Cu$_3$Hg (#194) by r2SCAN → theoretical density 11.81 g/cm3, cohesive energy per atom 2.93 eV/atom, DOS at the Fermi level 0.26 per eV per atom
SrAlSn (#156) by LDA → theoretical density 4.75 g/cm3, ΔE vs. competing phases 29 meV per atom, DOS at the Fermi level 0.28 per eV per atom
CaAg2S2 (P-3m1) by r2SCAN → theoretical density 5.13 g/cm3, ΔE vs. competing phases 21 meV per atom, cohesive energy per atom 3.78 eV/atom
TaNbMo$_2$C$_2$N$_2$ (#25) by r2SCAN → theoretical density 10.14 g/cm3, ΔE vs. competing phases 33 meV per atom, cohesive energy per atom 7.03 eV/atom, DOS at the Fermi level 0.10 per eV per atom
Ni$_4$Be$_3$Ga (#229) by PBEsol → theoretical density 7.16 g/cm3, ΔE vs. competing phases 71 meV per atom, DOS at the Fermi level 0.55 per eV per atom
In$_5$AsSe$_9$ (#185) by r²SCAN+rVV10 → theoretical density 5.92 g/cm3, cohesive energy per atom 3.30 eV/atom
HgAs (#164) by r²SCAN+rVV10 → theoretical density 8.53 g/cm3, cohesive energy per atom 1.87 eV/atom
defect chalcopyrite ZnIn$_2$Te$_4$ by r²SCAN+rVV10 → theoretical density 5.72 g/cm3, ΔE vs. competing phases -17 meV per atom, cohesive energy per atom 2.90 eV/atom; vs experiment: density = 5.83 g/cm³ (defect chalcopyrite)
TmSb (#225) by r²SCAN+rVV10 → theoretical density 8.59 g/cm3, DOS at the Fermi level 0.112 per eV per atom
Ta(AsO3)(TeO3) (P21) by r²SCAN+rVV10 → theoretical density 6.10 g/cm3, ΔE vs. competing phases 18 meV per atom, cohesive energy per atom 5.39 eV/atom
trirutile Ta$_2$VO$_6$ by r²SCAN+U → theoretical density 8.09 g/cm3, ΔE vs. competing phases -60 meV per atom
Sn$_6$Ge$_7$Te$_{10}$S$_3$ (#146) by r²SCAN+rVV10 → theoretical density 5.91 g/cm3, ΔE vs. competing phases 54 meV per atom, cohesive energy per atom 3.38 eV/atom
Sr$_6$Ni$_5$O$_{15}$ (#155) by r²SCAN+U → theoretical density 5.46 g/cm3, ΔE vs. competing phases 9 meV per atom
monoclinic HfO2 (P21/c) by r2SCAN → theoretical density 10.10 g/cm3, ΔE vs. competing phases -389 meV per atom, cohesive energy per atom 7.82 eV/atom; vs experiment: density = 10.108 g/cm³ (monoclinic, baddeleyite type, 298 K, X-ray density), cohesive energy = 7.6959 eV per atom (monoclinic, 0 K)
orthorhombic V$_2$C by r2SCAN → theoretical density 5.84 g/cm3, ΔE vs. competing phases 9 meV per atom, cohesive energy per atom 6.22 eV/atom, DOS at the Fermi level 0.46 per eV per atom; vs experiment: V2C (hexagonal, P63/mmc): density = 5.75 g/cm³ (theoretical (fully dense))
Hg6GeTe4S4 (F-43m) by r²SCAN+rVV10 → theoretical density 7.27 g/cm3, ΔE vs. competing phases 70 meV per atom, cohesive energy per atom 2.22 eV/atom
Co$_3$RuBe$_4$ (#42) by r2SCAN → theoretical density 6.93 g/cm3, ΔE vs. competing phases 83 meV per atom, cohesive energy per atom 4.63 eV/atom, DOS at the Fermi level 0.60 per eV per atom
WN$_2$H (#156) by rev-vdW-DF2 → theoretical density 8.96 g/cm3, ΔE vs. competing phases 159 meV per atom, DOS at the Fermi level 0.52 per eV per atom
ZnTh$_6$S$_4$ (#63) by r2SCAN → theoretical density 9.36 g/cm3, ΔE vs. competing phases 64 meV per atom, cohesive energy per atom 5.92 eV/atom, DOS at the Fermi level 0.62 per eV per atom
Hg$_3$As$_4$O$_8$ (#13) by r²SCAN+rVV10 → theoretical density 6.14 g/cm3, ΔE vs. competing phases 160 meV per atom, cohesive energy per atom 3.39 eV/atom
Sr$_3$WO$_6$ (#78) by r²SCAN+U → theoretical density 6.22 g/cm3, ΔE vs. competing phases 11 meV per atom
MnFeCo4AlSi (P4/mmm) by r2SCAN → theoretical density 7.52 g/cm3, ΔE vs. competing phases 10 meV per atom, cohesive energy per atom 4.80 eV/atom, DOS at the Fermi level 0.24 per eV per atom
CuZr$_2$N$_3$ (#166) by r2SCAN → theoretical density 6.02 g/cm3, ΔE vs. competing phases 35 meV per atom, cohesive energy per atom 6.30 eV/atom
Sn$_4$SbPTe$_4$ (#12) by r2SCAN → theoretical density 6.29 g/cm3, ΔE vs. competing phases 78 meV per atom, cohesive energy per atom 2.94 eV/atom, DOS at the Fermi level 0.02 per eV per atom